Calculated properties

DFT-PBEsol gives a neutral Ra vacancy in Ra2LaOsO6 (Fm-3m) (30-atom cell) (remark: not the ground state; doubtful: the cell isn't fully relaxed) a DOS within ~0.4 eV of E_F of 0.406 states/eV per atom, a spin polarisation near the Fermi level of 49.15 %, a total magnetic moment per cell of 6.448 μB and a largest local spin magnetic moment μ_spin of 1.134 μB. HISS+SOC predicts that YSc2H3I6 (Cm) (remark: doubtful) has an electron effective mass m* of 0.99 m₀.